Relaxed structures from a DFT study of hexafluoroacetylacetone (enol) adsorbed on fluorinated rutile TiO2(110), with 5.2 terminal F and 5.2 bridging F per nm²

They can include metastable forms and reference structures, such as a clean host or a free molecule. Learned potentials proposed many of the starting structures, and made any amorphous part.

A slab (C5F18H14O74Ti36), relaxed in r2SCAN+rVV10 with the first 54 atoms held:
147
Lattice="10.9719 0 0 3.3121 10.4601 0 0 0 32" pbc="T T F"
H 0.694 0.504 5
H 3.074 2.247 5
H 5.455 3.991 5
H 7.835 5.734 5
H 10.216 7.477 5
H 12.597 9.221 5
H 6.2 1.511 5.433
O 2.484 1.582 5.391
O 4.865 3.325 5.391
H 8.581 3.255 5.433
H 10.962 4.998 5.433
O 7.245 5.068 5.391
H 2.371 6.741 5.433
O 9.626 6.812 5.391
H 4.751 8.485 5.433
O 12.007 8.555 5.391
H 7.132 10.228 5.433
O 3.415 10.299 5.391
O 6.676 0.872 6.001
O 9.057 2.615 6.001
O 11.438 4.358 6.001
O 2.846 6.102 6.001
O 5.227 7.845 6.001
O 7.608 9.588 6.001
Ti 0 0 7.27
Ti 5.486 0 7.27
O 9.032 0.152 7.27
O 4.321 1.591 7.27
Ti 2.381 1.743 7.27
Ti 7.867 1.743 7.27
O 11.413 1.895 7.27
O 6.701 3.335 7.27
Ti 4.761 3.487 7.27
Ti 10.247 3.487 7.27
O 2.821 3.639 7.27
O 9.082 5.078 7.27
Ti 1.656 5.23 7.27
Ti 7.142 5.23 7.27
O 5.202 5.382 7.27
O 11.463 6.821 7.27
Ti 4.037 6.973 7.27
Ti 9.523 6.973 7.27
O 7.583 7.125 7.27
O 2.871 8.565 7.27
Ti 6.417 8.717 7.27
Ti 11.903 8.717 7.27
O 9.963 8.869 7.27
O 5.252 10.308 7.27
O 6.676 0.872 8.538
O 9.057 2.615 8.538
O 11.438 4.358 8.538
O 2.846 6.102 8.538
O 5.227 7.845 8.538
O 7.608 9.588 8.538
O 2.405 1.735 9.28
O 4.787 3.478 9.28
O 7.166 5.221 9.281
O 9.548 6.965 9.28
O 11.926 8.709 9.279
O 3.339 10.452 9.278
O 8.619 0.722 10.528
Ti 6.679 0.856 10.496
O 4.76 0.997 10.545
O 11.001 2.467 10.53
Ti 9.061 2.596 10.499
O 7.142 2.742 10.543
O 2.409 4.209 10.53
Ti 11.44 4.342 10.498
O 9.522 4.484 10.545
O 4.789 5.952 10.531
Ti 2.85 6.083 10.497
O 11.903 6.228 10.543
O 7.17 7.696 10.527
Ti 5.23 7.828 10.501
O 3.313 7.972 10.544
O 9.551 9.44 10.533
Ti 7.61 9.569 10.496
O 5.692 9.714 10.544
Ti 1.157 0.825 10.567
Ti 3.54 2.569 10.576
Ti 5.921 4.312 10.572
Ti 8.299 6.054 10.579
Ti 10.68 7.799 10.569
Ti 13.06 9.54 10.577
O 2.399 1.732 11.821
O 4.778 3.477 11.822
O 7.158 5.221 11.824
O 9.536 6.967 11.823
O 11.923 8.704 11.817
O 3.326 10.456 11.82
O 6.699 0.861 12.518
O 9.075 2.596 12.521
O 11.459 4.344 12.52
O 2.866 6.083 12.52
O 5.253 7.828 12.524
O 7.62 9.563 12.521
Ti 7.94 1.66 13.721
Ti 10.318 3.404 13.708
Ti 1.724 5.147 13.716
Ti 4.1 6.894 13.707
Ti 6.484 8.627 13.732
Ti 8.861 10.38 13.686
O 9.022 0.161 13.772
O 4.361 1.547 13.791
O 11.419 1.912 13.77
O 6.739 3.292 13.807
O 2.822 3.651 13.777
O 9.122 5.04 13.803
O 5.202 5.39 13.782
O 11.498 6.776 13.798
O 7.581 7.137 13.786
O 2.918 8.525 13.792
O 9.97 8.883 13.777
O 5.289 10.265 13.814
Ti 2.44 1.671 13.896
Ti 4.821 3.418 13.904
Ti 7.199 5.156 13.912
Ti 9.584 6.902 13.904
Ti 11.958 8.646 13.905
Ti 3.372 10.387 13.899
F 6.689 0.846 15.015
F 9.083 2.605 15.014
F 11.459 4.339 15.019
F 2.866 6.086 15.018
F 5.246 7.815 15.022
F 7.639 9.576 15.019
F 10.918 0.058 15.642
F 2.393 1.77 15.652
F 4.747 3.489 15.659
F 7.138 5.248 15.663
F 9.511 7.014 15.659
F 11.941 8.706 15.65
F 5.369 9.675 17.137
F 8.622 1.008 17.273
F 7.026 2.477 17.299
O 10.199 9.527 17.723
C 6.459 0.22 17.843
H 8.853 8.706 17.785
C 7.494 1.361 17.885
O 7.844 8.709 17.902
C 5.079 0.549 17.991
C 7.512 9.965 18.028
H 4.74 1.569 18.08
C 6.018 10.146 18.214
F 2.377 0.965 18.383
F 7.779 1.659 19.162
F 5.595 9.457 19.279

A slab (C5F18H14O74Ti36), relaxed in r2SCAN+rVV10 with the first 54 atoms held:
147
Lattice="10.9719 0 0 3.3121 10.4601 0 0 0 32" pbc="T T F"
H 0.694 0.504 5
H 3.074 2.247 5
H 5.455 3.991 5
H 7.835 5.734 5
H 10.216 7.477 5
H 12.597 9.221 5
H 6.2 1.511 5.433
O 2.484 1.582 5.391
O 4.865 3.325 5.391
H 8.581 3.255 5.433
H 10.962 4.998 5.433
O 7.245 5.068 5.391
H 2.371 6.741 5.433
O 9.626 6.812 5.391
H 4.751 8.485 5.433
O 12.007 8.555 5.391
H 7.132 10.228 5.433
O 3.415 10.299 5.391
O 6.676 0.872 6.001
O 9.057 2.615 6.001
O 11.438 4.358 6.001
O 2.846 6.102 6.001
O 5.227 7.845 6.001
O 7.608 9.588 6.001
Ti 0 0 7.27
Ti 5.486 0 7.27
O 9.032 0.152 7.27
O 4.321 1.591 7.27
Ti 2.381 1.743 7.27
Ti 7.867 1.743 7.27
O 11.413 1.895 7.27
O 6.701 3.335 7.27
Ti 4.761 3.487 7.27
Ti 10.247 3.487 7.27
O 2.821 3.639 7.27
O 9.082 5.078 7.27
Ti 1.656 5.23 7.27
Ti 7.142 5.23 7.27
O 5.202 5.382 7.27
O 11.463 6.821 7.27
Ti 4.037 6.973 7.27
Ti 9.523 6.973 7.27
O 7.583 7.125 7.27
O 2.871 8.565 7.27
Ti 6.417 8.717 7.27
Ti 11.903 8.717 7.27
O 9.963 8.869 7.27
O 5.252 10.308 7.27
O 6.676 0.872 8.538
O 9.057 2.615 8.538
O 11.438 4.358 8.538
O 2.846 6.102 8.538
O 5.227 7.845 8.538
O 7.608 9.588 8.538
O 2.406 1.734 9.278
O 4.787 3.48 9.28
O 7.167 5.221 9.281
O 9.547 6.965 9.281
O 11.928 8.708 9.28
O 3.336 10.452 9.279
O 8.619 0.723 10.533
Ti 6.676 0.851 10.497
O 4.76 0.998 10.542
O 11 2.467 10.529
Ti 9.06 2.594 10.497
O 7.141 2.741 10.546
O 2.408 4.21 10.53
Ti 11.438 4.34 10.498
O 9.522 4.486 10.542
O 4.79 5.953 10.53
Ti 2.848 6.082 10.498
O 11.902 6.229 10.545
O 7.17 7.696 10.531
Ti 5.229 7.824 10.498
O 3.311 7.971 10.543
O 9.55 9.44 10.527
Ti 7.609 9.569 10.5
O 5.693 9.715 10.544
Ti 1.157 0.824 10.573
Ti 3.535 2.569 10.572
Ti 5.92 4.311 10.572
Ti 8.299 6.056 10.575
Ti 10.678 7.799 10.577
Ti 13.059 9.54 10.572
O 2.391 1.744 11.819
O 4.776 3.478 11.822
O 7.156 5.225 11.822
O 9.536 6.968 11.824
O 11.913 8.715 11.822
O 3.329 10.45 11.819
O 6.684 0.851 12.521
O 9.079 2.607 12.518
O 11.452 4.346 12.521
O 2.864 6.089 12.52
O 5.243 7.831 12.52
O 7.631 9.575 12.523
Ti 5.448 0.051 13.729
Ti 7.828 1.801 13.687
Ti 10.219 3.542 13.72
Ti 12.595 5.288 13.709
Ti 4 7.032 13.714
Ti 6.379 8.776 13.708
O 9.032 0.17 13.807
O 4.351 1.551 13.787
O 11.401 1.911 13.804
O 6.738 3.297 13.76
O 2.822 3.659 13.802
O 9.118 5.04 13.78
O 5.199 5.399 13.805
O 11.5 6.789 13.777
O 7.58 7.137 13.81
O 2.9 8.522 13.766
O 9.959 8.885 13.814
O 5.3 10.279 13.76
Ti 10.943 0.046 13.898
Ti 2.355 1.789 13.907
Ti 4.734 3.534 13.895
Ti 7.117 5.274 13.904
Ti 9.496 7.015 13.913
Ti 11.875 8.762 13.908
F 6.697 0.873 15.018
F 9.057 2.602 15.014
F 11.455 4.362 15.015
F 2.859 6.096 15.019
F 5.237 7.845 15.017
F 7.617 9.569 15.02
F 4.829 3.434 15.649
F 3.413 10.362 15.635
F 2.379 1.726 15.655
F 7.181 5.16 15.658
F 9.57 6.921 15.663
F 11.943 8.688 15.664
F 4.441 0.899 17.198
F 11.029 2.675 17.216
F 9.452 4.159 17.337
O 9.287 0.736 17.653
H 11.247 10.384 17.726
C 8.872 1.889 17.811
C 9.92 3.018 17.869
O 10.242 10.394 17.863
C 6.611 1.19 18.023
C 7.499 2.227 17.991
H 7.17 3.248 18.106
C 5.124 1.379 18.248
F 4.806 2.662 18.413
F 10.241 3.264 19.149
F 4.731 0.704 19.335

A slab (C5F18H14O74Ti36), relaxed in r2SCAN+rVV10 with the first 54 atoms held:
147
Lattice="10.9719 0 0 3.3121 10.4601 0 0 0 32" pbc="T T F"
H 0.694 0.504 5
H 3.074 2.247 5
H 5.455 3.991 5
H 7.835 5.734 5
H 10.216 7.477 5
H 12.597 9.221 5
H 6.2 1.511 5.433
O 2.484 1.582 5.391
O 4.865 3.325 5.391
H 8.581 3.255 5.433
H 10.962 4.998 5.433
O 7.245 5.068 5.391
H 2.371 6.741 5.433
O 9.626 6.812 5.391
H 4.751 8.485 5.433
O 12.007 8.555 5.391
H 7.132 10.228 5.433
O 3.415 10.299 5.391
O 6.676 0.872 6.001
O 9.057 2.615 6.001
O 11.438 4.358 6.001
O 2.846 6.102 6.001
O 5.227 7.845 6.001
O 7.608 9.588 6.001
Ti 0 0 7.27
Ti 5.486 0 7.27
O 9.032 0.152 7.27
O 4.321 1.591 7.27
Ti 2.381 1.743 7.27
Ti 7.867 1.743 7.27
O 11.413 1.895 7.27
O 6.701 3.335 7.27
Ti 4.761 3.487 7.27
Ti 10.247 3.487 7.27
O 2.821 3.639 7.27
O 9.082 5.078 7.27
Ti 1.656 5.23 7.27
Ti 7.142 5.23 7.27
O 5.202 5.382 7.27
O 11.463 6.821 7.27
Ti 4.037 6.973 7.27
Ti 9.523 6.973 7.27
O 7.583 7.125 7.27
O 2.871 8.565 7.27
Ti 6.417 8.717 7.27
Ti 11.903 8.717 7.27
O 9.963 8.869 7.27
O 5.252 10.308 7.27
O 6.676 0.872 8.538
O 9.057 2.615 8.538
O 11.438 4.358 8.538
O 2.846 6.102 8.538
O 5.227 7.845 8.538
O 7.608 9.588 8.538
O 2.406 1.732 9.278
O 4.787 3.477 9.276
O 7.166 5.218 9.281
O 9.55 6.964 9.281
O 11.928 8.706 9.282
O 3.337 10.449 9.281
O 8.619 0.722 10.528
Ti 6.676 0.854 10.5
O 4.759 0.997 10.545
O 11.001 2.466 10.525
Ti 9.065 2.59 10.498
O 7.142 2.741 10.546
O 2.41 4.209 10.528
Ti 5.932 4.318 10.548
Ti 11.438 4.342 10.499
O 9.522 4.485 10.544
O 4.79 5.952 10.528
Ti 2.853 6.078 10.5
O 11.903 6.227 10.546
O 7.17 7.695 10.525
Ti 5.229 7.828 10.502
O 3.312 7.971 10.546
O 9.551 9.438 10.528
Ti 7.613 9.563 10.5
O 5.692 9.714 10.546
Ti 1.157 0.823 10.576
Ti 3.534 2.564 10.569
Ti 8.308 6.06 10.59
Ti 10.685 7.8 10.568
Ti 13.063 9.542 10.577
O 2.389 1.741 11.818
O 4.776 3.479 11.811
O 7.155 5.229 11.82
O 9.532 6.971 11.823
O 11.918 8.711 11.823
O 3.324 10.458 11.823
O 6.695 0.845 12.519
O 9.086 2.595 12.518
O 11.455 4.339 12.521
O 2.866 6.087 12.521
O 5.251 7.829 12.524
O 7.626 9.559 12.522
Ti 5.442 0.056 13.715
O 4.345 1.541 13.745
Ti 7.831 1.802 13.7
O 6.747 3.299 13.735
Ti 10.217 3.538 13.715
Ti 12.595 5.285 13.711
Ti 4 7.034 13.718
Ti 6.386 8.766 13.721
O 9.027 0.164 13.817
O 11.412 1.908 13.814
Ti 4.731 3.541 13.838
O 2.818 3.653 13.796
O 9.121 5.038 13.771
O 5.204 5.396 13.805
O 11.495 6.778 13.764
O 7.581 7.134 13.824
O 2.917 8.53 13.762
O 9.964 8.882 13.826
O 5.291 10.271 13.781
Ti 10.946 0.044 13.913
Ti 2.359 1.78 13.911
Ti 7.122 5.268 13.907
Ti 9.502 7.014 13.917
Ti 11.874 8.762 13.903
F 6.667 0.895 15.011
F 9.061 2.611 15.017
F 11.453 4.351 15.02
F 2.857 6.095 15.018
F 5.237 7.835 15.024
F 7.621 9.581 15.02
F 4.846 3.377 15.591
F 12.001 8.622 15.646
F 2.436 1.716 15.665
F 7.196 5.131 15.658
F 9.58 6.905 15.665
F 3.36 10.405 15.662
F 9.938 9.656 17.264
F 8.095 0.795 17.36
F 4.878 5.763 17.475
O 4.688 0.926 17.705
C 6.976 0.297 17.921
C 5.833 1.334 17.928
H 3.857 2.291 17.921
C 6.162 2.688 18.227
O 3.873 3.275 18.15
C 5.132 3.581 18.297
H 7.183 3.009 18.362
C 5.344 5.067 18.524
F 6.636 5.361 18.681
F 10.588 10.419 19.186
F 4.682 5.476 19.612

A slab (C5F18H14O74Ti36), relaxed in r2SCAN+rVV10 with the first 54 atoms held:
147
Lattice="10.9719 0 0 3.3121 10.4601 0 0 0 32" pbc="T T F"
H 0.694 0.504 5
H 3.074 2.247 5
H 5.455 3.991 5
H 7.835 5.734 5
H 10.216 7.477 5
H 12.597 9.221 5
H 6.2 1.511 5.433
O 2.484 1.582 5.391
O 4.865 3.325 5.391
H 8.581 3.255 5.433
H 10.962 4.998 5.433
O 7.245 5.068 5.391
H 2.371 6.741 5.433
O 9.626 6.812 5.391
H 4.751 8.485 5.433
O 12.007 8.555 5.391
H 7.132 10.228 5.433
O 3.415 10.299 5.391
O 6.676 0.872 6.001
O 9.057 2.615 6.001
O 11.438 4.358 6.001
O 2.846 6.102 6.001
O 5.227 7.845 6.001
O 7.608 9.588 6.001
Ti 0 0 7.27
Ti 5.486 0 7.27
O 9.032 0.152 7.27
O 4.321 1.591 7.27
Ti 2.381 1.743 7.27
Ti 7.867 1.743 7.27
O 11.413 1.895 7.27
O 6.701 3.335 7.27
Ti 4.761 3.487 7.27
Ti 10.247 3.487 7.27
O 2.821 3.639 7.27
O 9.082 5.078 7.27
Ti 1.656 5.23 7.27
Ti 7.142 5.23 7.27
O 5.202 5.382 7.27
O 11.463 6.821 7.27
Ti 4.037 6.973 7.27
Ti 9.523 6.973 7.27
O 7.583 7.125 7.27
O 2.871 8.565 7.27
Ti 6.417 8.717 7.27
Ti 11.903 8.717 7.27
O 9.963 8.869 7.27
O 5.252 10.308 7.27
O 6.676 0.872 8.538
O 9.057 2.615 8.538
O 11.438 4.358 8.538
O 2.846 6.102 8.538
O 5.227 7.845 8.538
O 7.608 9.588 8.538
O 2.402 1.734 9.28
O 4.786 3.48 9.28
O 7.164 5.221 9.282
O 9.545 6.965 9.281
O 11.926 8.709 9.279
O 3.336 10.452 9.276
O 8.618 0.723 10.531
Ti 6.676 0.855 10.497
O 4.759 0.998 10.539
O 11 2.467 10.531
Ti 9.06 2.597 10.501
O 7.141 2.742 10.543
O 2.408 4.209 10.531
Ti 11.438 4.343 10.5
O 9.521 4.485 10.542
O 4.788 5.952 10.532
Ti 2.849 6.082 10.501
O 11.902 6.229 10.54
O 7.169 7.696 10.532
Ti 5.226 7.829 10.5
O 3.31 7.972 10.543
O 9.55 9.439 10.531
Ti 7.611 9.568 10.499
O 5.69 9.714 10.542
Ti 1.169 0.835 10.552
Ti 3.545 2.573 10.59
Ti 5.921 4.314 10.567
Ti 8.3 6.056 10.578
Ti 10.677 7.796 10.577
Ti 13.057 9.541 10.566
O 2.4 1.731 11.819
O 4.777 3.474 11.822
O 7.157 5.221 11.823
O 9.541 6.96 11.824
O 11.919 8.705 11.819
O 3.328 10.453 11.812
O 6.684 0.858 12.518
O 9.073 2.608 12.52
O 11.456 4.353 12.522
O 2.86 6.085 12.524
O 5.243 7.827 12.522
O 7.624 9.573 12.52
O 9.022 0.163 13.742
Ti 7.934 1.655 13.703
Ti 10.322 3.401 13.716
Ti 1.72 5.15 13.72
Ti 4.105 6.884 13.719
Ti 6.483 8.631 13.713
Ti 8.86 10.379 13.712
O 4.356 1.551 13.808
O 11.422 1.918 13.752
O 6.739 3.294 13.811
O 2.818 3.649 13.787
O 9.116 5.037 13.818
O 5.193 5.39 13.771
O 11.499 6.785 13.816
O 7.584 7.141 13.773
O 2.904 8.523 13.8
O 9.957 8.88 13.773
O 5.29 10.267 13.792
Ti 3.375 10.378 13.842
Ti 2.434 1.676 13.912
Ti 4.819 3.415 13.914
Ti 7.203 5.155 13.904
Ti 9.577 6.904 13.917
Ti 11.955 8.65 13.901
F 6.702 0.846 15.016
F 9.096 2.569 15.013
F 11.456 4.34 15.021
F 2.867 6.085 15.024
F 5.246 7.827 15.019
F 7.625 9.571 15.02
F 10.931 0.074 15.595
F 7.093 5.286 15.649
F 2.363 1.742 15.665
F 4.754 3.507 15.663
F 9.508 7.007 15.666
F 11.881 8.788 15.654
F 7.539 2.492 17.297
F 8.999 4.098 17.386
F 3.096 7.971 17.419
O 10.918 2.342 17.799
H 0.77 0.977 18.006
C 9.766 1.924 17.959
C 8.621 2.958 17.951
C 9.43 0.559 18.194
O 4.064 10.447 18.208
H 8.406 0.23 18.274
C 13.774 10.129 18.287
C 13.565 8.637 18.472
F 12.273 8.329 18.585
F 8.247 3.213 19.215
F 3.228 8.205 19.567
